First-principles data

Ti5AlSn2 (I4/mcm) by DFT (LDA) => density of states within about 0.4 eV of the Fermi energy 1.184 states/eV per atom